Simulation summary

Crystal, Case, Functional, Remark, Result
"TiO2/GeO2 superlattice (rutile phase, (001) stacking)", "3 and 1 cation planes in turn, stress-free, space group Amm2, the ideal rutile cell's axes a ≤ b, single domain at 0 K and fixed strain", DFT-LDA, "the same calculation in r2SCAN+rVV10 missed its lab check; the cell is polar, so this may be a frozen ferroelectric's response; undoped rutile TiO2 comes out much too soft", k value normal to the layers between fields of ±1 MV/cm 101; induced dipole moment per unit volume perpendicular to the layers at 1 MV/cm 8.82 μC/cm2; stored energy density at an out-of-plane field of 1 MV/cm 4.31 J/cm³
rutile TiO2 supercell (8 formula units) with 1 Ca substituting for Ti and 2 F for O, "configuration: lowest energy found, geometry: stress-free, space group: P1, axes: ideal rutile with a ≤ b, single domain, 0 K, fixed strain", DFT (PBEsol), "the same calculation in r2SCAN+rVV10 missed its lab check; the cell is polar, so this may be a frozen ferroelectric's response; undoped rutile TiO2 comes out much too soft", c-axis relative permittivity between −1 and +1 MV/cm 75.6; electric polarisation induced by a 1 MV/cm field in the less polarisable sense of the c axis 6.27 μC/cm2; stored energy density at 1 MV/cm along c (stiffer field polarity) 3.07 J/cm³; electric polarisation induced by a 1 MV/cm field in the more polarisable sense of the c axis 6.94 μC/cm2; c-axis energy storage density (ESD) at 1 MV/cm for the softer polarity 3.53 J/cm³
MgO in the rock-salt structure with Sr occupying 4 of the 16 Mg sites in the cell, "one quasi-random cell, stress-free, space group Cm, pseudocubic axes a ≤ b ≤ c, single domain at 0 K and fixed strain", DFT-LDA, "not checked against measurements; the cell is polar, so this may be a frozen ferroelectric's response; r2SCAN+rVV10 misses the rise in permittivity seen in real (Be,Mg)O films", "dielectric constant along b between fields of ±1 MV/cm 47.6; b-axis induced polarization at E = 1 MV/cm (stiffer bias polarity) 3.77 μC/cm2; energy storage density at 1 MV/cm along b, in the stiffer direction 1.51 J/cm³; induced polarization ΔP at E = 1 MV/cm in the more polarizable sense of b 4.48 μC/cm2; Wst (1 MV/cm, E ∥ b, softer sense) 1.84 J/cm³"
a (110) superlattice of rutile TiO2 and GeO2, "2 and 2 cation planes in turn, stress-free, space group Pmma, the ideal rutile cell's axes a ≤ b, single domain at 0 K and fixed strain", r2SCAN+rVV10 with PBEsol's Born charges and ε∞, this method missed its lab check; the soft mode is very sensitive to the pseudopotentials; undoped rutile TiO2 comes out much too soft, k value normal to the layers between fields of ±1 MV/cm 26.3; induced dipole moment per unit volume perpendicular to the layers at 1 MV/cm 2.24 μC/cm2; stored energy density at an out-of-plane field of 1 MV/cm 1.13 J/cm³
Ruddlesden-Popper Sr3Ti2O7 with 2 La for Sr and 2 Sc for Ti in 2 formula units, "lowest arrangement found, stress-free, space group P-1, the ideal Ruddlesden-Popper cell's axes a ≤ b, single domain at 0 K and fixed strain", r2SCAN+rVV10 with PBEsol's Born charges and ε∞, this method missed its lab check, a-axis large-signal dielectric constant κ for a ±1 MV/cm field swing 57.9; Pa(1 MV/cm) − Pa(0) 5.04 μC/cm2; a-axis stored energy density U at 1 MV/cm 2.27 J/cm³
rutile-type TiO2 with 1 substitutional Mg on the Ti sublattice and 1 vacancy on the O sublattice per 8-formula-unit cell, "lowest-energy config. found, (110) film, -2% biaxial strain, SG Cm, ideal rutile axes a ≤ b, single-domain, 0 K, const. strain", DFT (PBEsol), "the same calculation in r2SCAN+rVV10 missed its lab check; for one orientation of the dopants; the cell is polar, so this may be a frozen ferroelectric's response; undoped rutile TiO2 comes out much too soft", "large-signal εr (E ⊥ film plane, ±1 MV/cm) 73.2; out-of-plane induced polarization at 1 MV/cm (stiffer sense) 6.16 μC/cm2; stored energy density at an out-of-plane field of 1 MV/cm in the stiffer direction 2.97 J/cm³"
"(Zn, H) co-doped anatase TiO2 (1 Zn_Ti + 2 H_i in 8 f.u.)", "energetically most favorable arrangement found, stress-free cell (P1), referred to ideal anatase axes with a ≤ b, mechanically clamped single-domain response at 0 K", r2SCAN+rVV10 with PBEsol's Born charges and ε∞, "this method missed its lab check; the cell is polar, so this may be a frozen ferroelectric's response", "a-axis large-signal dielectric constant κ for a ±1 MV/cm field swing 66.2; polarization change ΔP along a under 1 MV/cm applied in the dielectrically stiffer sense 5.53 μC/cm2; stored energy density ∫E dP from 0 to 1 MV/cm along a, in the stiffer sense 2.56 J/cm³; a-axis polarisation induced by a field of 1 MV/cm in the more polarisable sense 6.02 μC/cm2; energy-storage density W at E = 1 MV/cm (E ∥ a, softer sense) 2.83 J/cm³"
"SrTiO3 (perovskite, 4 f.u. cell, 1 Zr in place of Ti)", "(001) film with in-plane lattice fixed to that of SrRuO3, P1 symmetry, a ≤ b in pseudocubic axes, single domain, fixed strain, 0 K", DFT-LDA, "the same calculation in r2SCAN+rVV10 missed its lab check; functionals give different space groups; for one orientation of the dopants; the cell is polar, so this may be a frozen ferroelectric's response; omits the quantum motion that keeps real SrTiO3 non-polar", "large-signal εr (E ⊥ film plane, ±1 MV/cm) 47.1; out-of-plane induced polarization at 1 MV/cm (stiffer sense) 3.70 μC/cm2; stored energy density at an out-of-plane field of 1 MV/cm in the stiffer direction 1.81 J/cm³"
rutile TiO2 with 1 Ge for Ti in 8 formula units, "(110) film at 0% biaxial strain, space group C2/m, the ideal rutile cell's axes a ≤ b, single domain at 0 K and fixed strain", DFT (PBEsol), the same calculation in r2SCAN+rVV10 missed its lab check; for one orientation of the dopants; undoped rutile TiO2 comes out much too soft, "large-signal εr (E ⊥ film plane, ±1 MV/cm) 114; out-of-plane induced polarization at 1 MV/cm 10.01 μC/cm2; ESD (1 MV/cm, field normal to film) 5.44 J/cm³"
rutile-type TiO2 with 2 substitutional Al on the Ti sublattice and 1 vacancy on the O sublattice per 16-formula-unit cell, "coherent (100) epitaxy on RuO2, most stable of the configurations tested, P1, ideal rutile setting, single-domain state at 0 K, strain held fixed", r2SCAN+rVV10 with PBEsol's Born charges and ε∞, "this method missed its lab check; the rutile cell can't hold a distortion that may lower it; the cell is polar, so this may be a frozen ferroelectric's response; undoped rutile TiO2 comes out much too soft", "large-signal εr (E ⊥ film plane, ±1 MV/cm) 67.9; out-of-plane induced polarization at 1 MV/cm (stiffer sense) 5.83 μC/cm2; stored energy density at an out-of-plane field of 1 MV/cm in the stiffer direction 2.88 J/cm³"
rutile TiO2 with 1 In for Ti and 1 F for O in 8 formula units, "lowest arrangement found, stress-free, space group Cm, the ideal rutile cell's axes a ≤ b, single domain at 0 K and fixed strain", DFT (PBEsol), "the same calculation in r2SCAN+rVV10 missed its lab check; the cell is polar, so this may be a frozen ferroelectric's response; undoped rutile TiO2 comes out much too soft", "dielectric constant along b between fields of ±1 MV/cm 151; b-axis induced polarization at E = 1 MV/cm (stiffer bias polarity) 11.72 μC/cm2; energy storage density at 1 MV/cm along b, in the stiffer direction 5.10 J/cm³; induced polarization ΔP at E = 1 MV/cm in the more polarizable sense of b 14.81 μC/cm2; Wst (1 MV/cm, E ∥ b, softer sense) 5.76 J/cm³"
anatase-phase TiO2 with 2 Ti replaced by Ta and 2 O replaced by N in a cell of 8 formula units, "energetically most favorable arrangement found, stress-free cell (P2221), referred to ideal anatase axes with a ≤ b, mechanically clamped single-domain response at 0 K", r2SCAN+rVV10 with PBEsol's Born charges and ε∞, this method missed its lab check, dielectric constant along b between fields of ±1 MV/cm 58.9; induced dipole moment per unit volume along b in a 1 MV/cm field 5.13 μC/cm2; energy-storage density W at E = 1 MV/cm (E ∥ b) 2.56 J/cm³
"CaTiO3 (perovskite, 8 f.u. cell, 1 Ge in place of Ti)", "fully relaxed, space group P-1, pseudocubic a ≤ b ≤ c, single-domain response at constant strain, 0 K", r2SCAN+rVV10 with PBEsol's Born charges and ε∞, this method missed its lab check; r2SCAN+rVV10 overestimates undoped CaTiO3's permittivity, c-axis relative permittivity between −1 and +1 MV/cm 134; ΔPc at 1 MV/cm 11.78 μC/cm2; volumetric capacitive energy density at 1 MV cm⁻¹ along c 4.81 J/cm³
Ruddlesden-Popper Sr3Ti2O7 with 1 La for Sr and 1 Al for Ti in 2 formula units, "lowest arrangement found, stress-free, space group Pm, the ideal Ruddlesden-Popper cell's axes a ≤ b, single domain at 0 K and fixed strain", DFT (PBEsol), "the same calculation in r2SCAN+rVV10 missed its lab check; functionals disagree on whether it's polar; seems to include a switch that may be irreversible; the cell is polar, so this may be a frozen ferroelectric's response", "dielectric constant along b between fields of ±1 MV/cm 79.1; b-axis induced polarization at E = 1 MV/cm (stiffer bias polarity) 5.84 μC/cm2; energy storage density at 1 MV/cm along b, in the stiffer direction 2.80 J/cm³; induced polarization ΔP at E = 1 MV/cm in the more polarizable sense of b 8.00 μC/cm2; Wst (1 MV/cm, E ∥ b, softer sense) 2.92 J/cm³"
NaCl-type ZnO, "stress-free, space group Fm-3m, pseudocubic axes a ≤ b ≤ c, single domain at 0 K and fixed strain", r2SCAN+rVV10 with PBEsol's Born charges and ε∞, not checked against measurements, c-axis relative permittivity between −1 and +1 MV/cm 22.0; ΔPc at 1 MV/cm 1.86 μC/cm2; volumetric capacitive energy density at 1 MV cm⁻¹ along c 0.92 J/cm³
rock-salt MgO with 4 Ba for Mg in 16 formula units, "one quasi-random cell, stress-free, space group P1, pseudocubic axes a ≤ b ≤ c, single domain at 0 K and fixed strain", DFT-LDA, "not checked against measurements; the rock-salt cell is probably only metastable; the rock-salt cell is partly reconstructed; r2SCAN+rVV10 misses the rise in permittivity seen in real (Be,Mg)O films", "a-axis large-signal dielectric constant κ for a ±1 MV/cm field swing 15.3; polarization change ΔP along a under 1 MV/cm applied in the dielectrically stiffer sense 1.25 μC/cm2; stored energy density ∫E dP from 0 to 1 MV/cm along a, in the stiffer sense 0.62 J/cm³; a-axis polarisation induced by a field of 1 MV/cm in the more polarisable sense 1.29 μC/cm2; energy-storage density W at E = 1 MV/cm (E ∥ a, softer sense) 0.65 J/cm³"
CaHfO3 in its perovskite form, "(111)-oriented film under +2% biaxial strain, space group P21/c, pseudocubic axes with a ≤ b ≤ c, single domain, 0 K, constant strain", DFT-LDA, not checked against measurements, "large-signal εr (E ⊥ film plane, ±1 MV/cm) 32.3; out-of-plane induced polarization at 1 MV/cm 2.77 μC/cm2; ESD (1 MV/cm, field normal to film) 1.39 J/cm³"
a (001) superlattice of rock-salt MgO and BeO, "1 and 1 cation planes in turn, stress-free, space group P21, pseudocubic axes a ≤ b, single domain at 0 K and fixed strain", r2SCAN+rVV10 with PBEsol's Born charges and ε∞, "not checked against measurements; the rock-salt cell is probably only metastable; r2SCAN+rVV10 misses the rise in permittivity seen in real (Be,Mg)O films", k value normal to the layers between fields of ±1 MV/cm 7.48; induced dipole moment per unit volume perpendicular to the layers at 1 MV/cm 0.57 μC/cm2; stored energy density at an out-of-plane field of 1 MV/cm 0.29 J/cm³
rutile TiO2 supercell (8 formula units) with 1 Ta substituting for Ti and 1 N for O, "stress-free monoclinic cell (Cm), most stable ordering examined, axes of the rutile prototype with a ≤ b, constant-strain values for one domain at 0 K", DFT (PBEsol), "the same calculation in r2SCAN+rVV10 missed its lab check; the cell is polar, so this may be a frozen ferroelectric's response; undoped rutile TiO2 comes out much too soft", c-axis relative permittivity between −1 and +1 MV/cm 202; electric polarisation induced by a 1 MV/cm field in the less polarisable sense of the c axis 14.64 μC/cm2; stored energy density at 1 MV/cm along c (stiffer field polarity) 6.54 J/cm³; electric polarisation induced by a 1 MV/cm field in the more polarisable sense of the c axis 20.88 μC/cm2; c-axis energy storage density (ESD) at 1 MV/cm for the softer polarity 9.53 J/cm³
SrZrO3 in its perovskite form, "(110)-oriented film under 0% biaxial strain, space group P-1, pseudocubic axes with a ≤ b, single domain, 0 K, constant strain", r2SCAN+rVV10 with PBEsol's Born charges and ε∞, not checked against measurements, "large-signal εr (E ⊥ film plane, ±1 MV/cm) 35.2; out-of-plane induced polarization at 1 MV/cm 3.03 μC/cm2; ESD (1 MV/cm, field normal to film) 1.51 J/cm³"
(001) MgO/BeO superlattice in the rock-salt structure, "7 and 1 cation planes in turn, stress-free, space group P21, pseudocubic axes a ≤ b, single domain at 0 K and fixed strain", DFT (PBEsol), "not checked against measurements; functionals give different space groups; r2SCAN+rVV10 misses the rise in permittivity seen in real (Be,Mg)O films", k value normal to the layers between fields of ±1 MV/cm 13.0; induced dipole moment per unit volume perpendicular to the layers at 1 MV/cm 1.06 μC/cm2; stored energy density at an out-of-plane field of 1 MV/cm 0.53 J/cm³
Ge-doped rutile TiO2 (5 Ge replacing Ti in 8 formula units), "one quasi-random cell, stress-free, space group Immm, the ideal rutile cell's axes a ≤ b, single domain at 0 K and fixed strain", DFT (PBEsol), the same calculation in r2SCAN+rVV10 missed its lab check; undoped rutile TiO2 comes out much too soft, dielectric constant along b between fields of ±1 MV/cm 47.0; induced dipole moment per unit volume along b in a 1 MV/cm field 4.07 μC/cm2; energy-storage density W at E = 1 MV/cm (E ∥ b) 2.02 J/cm³
rutile-type TiO2 with 2 substitutional La on the Ti sublattice and 1 vacancy on the O sublattice per 8-formula-unit cell, "lowest-energy configuration sampled, (001) thin film at 0% biaxial epitaxial strain, space group P1, axes referred to ideal rutile with a ≤ b, monodomain at 0 K and constant strain", DFT-LDA, the same calculation in r2SCAN+rVV10 missed its lab check; the rutile cell is partly reconstructed; undoped rutile TiO2 comes out much too soft, "large-signal εr (E ⊥ film plane, ±1 MV/cm) 24.8; out-of-plane induced polarization at 1 MV/cm (stiffer sense) 2.08 μC/cm2; stored energy density at an out-of-plane field of 1 MV/cm in the stiffer direction 1.03 J/cm³"
a (101) superlattice of rutile TiO2 and GeO2, "2 and 1 cation planes in turn, stress-free, space group P21/c, the ideal rutile cell's axes, single domain at 0 K and fixed strain", DFT-LDA, the same calculation in r2SCAN+rVV10 missed its lab check; undoped rutile TiO2 comes out much too soft, k value normal to the layers between fields of ±1 MV/cm 34.8; induced dipole moment per unit volume perpendicular to the layers at 1 MV/cm 2.99 μC/cm2; stored energy density at an out-of-plane field of 1 MV/cm 1.50 J/cm³
anatase TiO2 with 2 La for Ti and 1 O vacancy in 24 formula units, "lowest arrangement found, stress-free, space group Pmm2, the ideal anatase cell's axes a ≤ b, single domain at 0 K and fixed strain", r2SCAN+rVV10 with PBEsol's Born charges and ε∞, "this method missed its lab check; the anatase cell is partly reconstructed; the cell is polar, so this may be a frozen ferroelectric's response; its symmetry isn't settled", a-axis large-signal dielectric constant κ for a ±1 MV/cm field swing 62.2; Pa(1 MV/cm) − Pa(0) 5.42 μC/cm2; a-axis stored energy density U at 1 MV/cm 2.70 J/cm³
"SrTiO3 (perovskite, 4 f.u. cell, 1 Ba in place of Sr)", "(001) film at +2% biaxial strain, space group Pm, pseudocubic axes a ≤ b, single domain at 0 K and fixed strain", DFT-LDA, "the same calculation in r2SCAN+rVV10 missed its lab check; functionals give different space groups; for one orientation of the dopants; the cell is polar, so this may be a frozen ferroelectric's response; omits the quantum motion that keeps real SrTiO3 non-polar", "large-signal εr (E ⊥ film plane, ±1 MV/cm) 85.8; out-of-plane induced polarization at 1 MV/cm 7.51 μC/cm2; ESD (1 MV/cm, field normal to film) 3.67 J/cm³"
perovskite SrHfO3 with 1 Al for Hf and 1 Ta for Hf in 8 formula units, "lowest arrangement found, stress-free, space group P-1, pseudocubic axes a ≤ b ≤ c, single domain at 0 K and fixed strain", r2SCAN+rVV10 with PBEsol's Born charges and ε∞, not checked against measurements, c-axis relative permittivity between −1 and +1 MV/cm 35.7; ΔPc at 1 MV/cm 3.07 μC/cm2; volumetric capacitive energy density at 1 MV cm⁻¹ along c 1.53 J/cm³
"(Y, F) co-substituted perovskite SrTiO3 (1 Y on Ti sites and 1 F on O sites per 8 formula units)", "most stable configuration found, fully relaxed, P1 symmetry, pseudocubic a ≤ b ≤ c, clamped single-domain values at 0 K", r2SCAN+rVV10 with PBEsol's Born charges and ε∞, "this method missed its lab check; seems to include a switch that may be irreversible; the cell is polar, so this may be a frozen ferroelectric's response; omits the quantum motion that keeps real SrTiO3 non-polar", "a-axis large-signal dielectric constant κ for a ±1 MV/cm field swing 199; polarization change ΔP along a under 1 MV/cm applied in the dielectrically stiffer sense 5.08 μC/cm2; stored energy density ∫E dP from 0 to 1 MV/cm along a, in the stiffer sense 2.33 J/cm³; a-axis polarisation induced by a field of 1 MV/cm in the more polarisable sense 30.01 μC/cm2; energy-storage density W at E = 1 MV/cm (E ∥ a, softer sense) 11.33 J/cm³"
RP Ba3Ti2O7, "(001) film at 0% biaxial strain, space group Fmm2, the ideal Ruddlesden-Popper cell's axes a ≤ b, single domain at 0 K and fixed strain", DFT-LDA, "the same calculation in r2SCAN+rVV10 missed its lab check; functionals disagree on how polar it is; the cell is polar, so this may be a frozen ferroelectric's response", "large-signal εr (E ⊥ film plane, ±1 MV/cm) 27.4; out-of-plane induced polarization at 1 MV/cm 2.34 μC/cm2; ESD (1 MV/cm, field normal to film) 1.17 J/cm³"
perovskite SrTiO3 supercell of 4 formula units with 1 Ti replaced by Ga and 1 H added interstitially, "most stable configuration found, fully relaxed, Pm symmetry, pseudocubic a ≤ b ≤ c, clamped single-domain values at 0 K", DFT (PBEsol), "the same calculation in r2SCAN+rVV10 missed its lab check; the cell is polar, so this may be a frozen ferroelectric's response; omits the quantum motion that keeps real SrTiO3 non-polar", dielectric constant along b between fields of ±1 MV/cm 116; induced dipole moment per unit volume along b in a 1 MV/cm field 10.14 μC/cm2; energy-storage density W at E = 1 MV/cm (E ∥ b) 3.61 J/cm³
anatase-phase TiO2 with 1 Ti replaced by Al and 1 O replaced by Cl in a cell of 16 formula units, "energetically most favorable arrangement found, stress-free cell (P1), referred to ideal anatase axes with a ≤ b, mechanically clamped single-domain response at 0 K", r2SCAN+rVV10 with PBEsol's Born charges and ε∞, "this method missed its lab check; the cell is polar, so this may be a frozen ferroelectric's response", "dielectric constant along b between fields of ±1 MV/cm 83.0; b-axis induced polarization at E = 1 MV/cm (stiffer bias polarity) 6.35 μC/cm2; energy storage density at 1 MV/cm along b, in the stiffer direction 3.03 J/cm³; induced polarization ΔP at E = 1 MV/cm in the more polarizable sense of b 8.18 μC/cm2; Wst (1 MV/cm, E ∥ b, softer sense) 3.21 J/cm³"
rutile-type TiO2 with 2 substitutional In on the Ti sublattice and 2 interstitial H per 8-formula-unit cell, "lowest arrangement found, stress-free, space group Ima2, the ideal rutile cell's axes a ≤ b, single domain at 0 K and fixed strain", DFT (PBEsol), the same calculation in r2SCAN+rVV10 missed its lab check; undoped rutile TiO2 comes out much too soft, c-axis relative permittivity between −1 and +1 MV/cm 46.0; ΔPc at 1 MV/cm 3.98 μC/cm2; volumetric capacitive energy density at 1 MV cm⁻¹ along c 1.98 J/cm³